Simulation summary

At the DFT-r2SCAN level, HfTaB$_4$ (space group P6/mmm, no. 191) shows a magnitude of e²qQ/h at the Ta site of 385 MHz, a highest Ta NQR frequency of 82.6 MHz and a main component V$_{zz}$ of the EFG tensor at B of 0.00 ×10²¹ V/m².
At the DFT-HSE06 level, MnCr$_3$(PO$_4$)$_6$ (space group P1, no. 1) shows a max abs(m) in Mn atomic spheres of 2.60 μB, a max abs(m) in Cr atomic spheres of 1.70 μB and a max abs(m) in O atomic spheres of 0.10 μB.